Simulation summary

crystal, space group, system, theory, remark, result
PtAu8Ag6, "R-3, #148", "neutral Au vacancy (next to 6 Ag and 7 Au), 30-atom supercell", DFT-r2SCAN, -, density of states within about 0.4 eV of the Fermi level 0.264 states/eV per atom
MnFePd2Ni4, "Pmm2, #25", "neutral Ni vacancy (site 1 of 4), 32-atom supercell", DFT-r2SCAN, -, density of states within about 0.4 eV of the Fermi level 0.573 states/eV per atom; spin polarisation near the Fermi level -48.27 %; net spin moment of the cell 41.41 μB; largest spin moment on one atom 3.870 μB
V2NbTa2C5, "R-3m, #166", "N-for-C substitution (next to 3 Nb and 3 V), site fraction 1/20", OFR2, "doubtful: the cells may differ in a second way, such as a distortion that only some of them made, so their differences needn't come from the stated change", density of states within about 0.4 eV of the Fermi level 0.387 states/eV per atom
Ti4Nb4Rh, "I4/mmm, #139", "neutral Nb-on-Ti antisite defect, 27-atom supercell", OFR2, -, density of states within about 0.4 eV of the Fermi level 1.321 states/eV per atom
Ti2PdZn, "F-43m, #216", "In-for-Zn substitution, site fraction 1/8", DFT-HSE06, -, density of states within about 0.4 eV of the Fermi level 0.570 states/eV per atom; spin polarisation near the Fermi level 31.29 %; net spin moment of the cell 21.98 μB; largest spin moment on one atom 1.381 μB
NbIr2, "I4_1/amd, #141", -, DFT-PBEsol, -, density of states within about 0.4 eV of the Fermi level 0.610 states/eV per atom
Ta5NbRh2, "P-4m2, #115", "neutral Rh vacancy, 32-atom supercell", r²SCAN+D3(BJ), -, density of states within about 0.4 eV of the Fermi level 0.727 states/eV per atom
Ti10AuSb5, "C2, #5", "neutral Sb vacancy (next to 2 Au and 8 Ti), 32-atom supercell", DFT-PBEsol, -, density of states within about 0.4 eV of the Fermi level 1.118 states/eV per atom
LiSr2RuO6, "P2_1/c, #14", "Na-for-Sr substitution, site fraction 1/8", r²SCAN+D3(BJ), -, density of states within about 0.4 eV of the Fermi level 0.341 states/eV per atom; spin polarisation near the Fermi level 58.55 %; net spin moment of the cell 2.917 μB; largest spin moment on one atom 0.455 μB
ScCu5Ga6Si, P1, middle pair, r²SCAN+D3(BJ)-ATM+SOC, -, density of states within about 0.4 eV of the Fermi level 0.250 states/eV per atom
Sr2PdCu3Sn4, "P-4m2, #115", "neutral Pd-on-Sn antisite defect (site 2 of 3), 30-atom supercell", BLYP, -, density of states within about 0.4 eV of the Fermi level 0.440 states/eV per atom
Ta2Si, "I4/mcm, #140", "Ti-for-Si substitution, site fraction 1/8", DFT-PBEsol, -, density of states within about 0.4 eV of the Fermi level 0.731 states/eV per atom
Co2Ni3Al2, C2/m, -, BEEF-vdW, -, density of states within about 0.4 eV of the Fermi level 0.868 states/eV per atom; spin polarisation near the Fermi level -40.25 %; largest spin moment on one atom 1.346 μB
Ca2Ni6GeC, R-3m, -, DFT-r2SCAN, -, density of states within about 0.4 eV of the Fermi level 0.483 states/eV per atom
Cs2HgF6, "Fm-3m, #225", "neutral F vacancy, 36-atom supercell", MS-B86bl, -, density of states within about 0.4 eV of the Fermi level 0.580 states/eV per atom
Ta2Nb3C2N3, "P3m1, #156", "neutral C interstitial, 40-atom supercell", DFT-HSE06, -, density of states within about 0.4 eV of the Fermi level 0.226 states/eV per atom
Ni2CuSn, "Pmmm, #47", -, r²SCAN+rVV10, -, density of states within about 0.4 eV of the Fermi level 0.542 states/eV per atom
FeCoAl2, P4/mmm, under +2.25% of biaxial strain in the (001) plane, DFT-r2SCAN, doubtful: the cell isn't fully relaxed, density of states within about 0.4 eV of the Fermi level 0.601 states/eV per atom; spin polarisation near the Fermi level -53.68 %; largest spin moment on one atom 1.942 μB
Ti4Ta4W3, "C2/m, #12", -, DFT (LDA), -, density of states within about 0.4 eV of the Fermi level 1.151 states/eV per atom
SrCuGa6, P4/mmm, "neutral Ga vacancy (next to 2 Cu and 3 Ga), 32-atom cell", optB88-vdW, -, density of states within about 0.4 eV of the Fermi level 0.291 states/eV per atom
BaMgZn2Al2, "P-3m1, #164", -, DFT-HSE06, -, density of states within about 0.4 eV of the Fermi level 0.403 states/eV per atom
CaAg2, "Imma, #74", "neutral Ag vacancy, 24-atom supercell", DFT-PBEsol, -, density of states within about 0.4 eV of the Fermi level 0.428 states/eV per atom
D019 Ni3In, -, -, DFT-HSE06, -, density of states within about 0.4 eV of the Fermi level 0.376 states/eV per atom; largest spin moment on one atom 0.701 μB
CaLa2Ag3Au3, P-62m, -, MS-B86bl, -, density of states within about 0.4 eV of the Fermi level 0.611 states/eV per atom
PdGaO2, "P6_3/mmc, #194", -, DFT-PBEsol, -, density of states within about 0.4 eV of the Fermi level 0.172 states/eV per atom
Pd3AgCu2, P-3m1, "neutral Pd-on-Ag antisite, 54-atom cell", r²SCAN+SOC, -, density of states within about 0.4 eV of the Fermi level 0.519 states/eV per atom
ZrInAl2, I-4m2, -, v2-sregTM, -, density of states within about 0.4 eV of the Fermi level 0.356 states/eV per atom
UAuCu4, "F-43m, #216", "Zn-for-Cu substitution, x_Zn = 25%", PBEsol+SOC, "not the ground state; doubtful: the run may have ended in a false, metastable or unconverged electronic or spin state", "density of states within about 0.4 eV of the Fermi level 1.318 states/eV per atom; net spin moment of the cell 0.048 μB; largest spin moment on one atom 0.090 μB; largest orbital moment on one atom, in size 0.180 μB"
Ge3SiC4, "Pm, #6", "Sn-for-Si substitution, site fraction 1/4", r²SCAN+D3(BJ), -, density of states within about 0.4 eV of the Fermi level 0.226 states/eV per atom
Fe5Co2Ni, "Pm, #6", "neutral Ni vacancy, 32-atom supercell", DFT-r2SCAN, -, density of states within about 0.4 eV of the Fermi level 0.610 states/eV per atom; spin polarisation near the Fermi level -57.98 %; net spin moment of the cell 72.59 μB; largest spin moment on one atom 2.956 μB
Ba2Au3Zn4Al, "P-4m2, #115", -, MS-PBEl, -, density of states within about 0.4 eV of the Fermi level 0.485 states/eV per atom
CaMnIn4Se8, "R3m, #160", "As-for-Se substitution (next to 4 In), site fraction 1/16", DFT-PBEsol, -, density of states within about 0.4 eV of the Fermi level 0.186 states/eV per atom; spin polarisation near the Fermi level 61.39 %; net spin moment of the cell 8.886 μB; largest spin moment on one atom 4.074 μB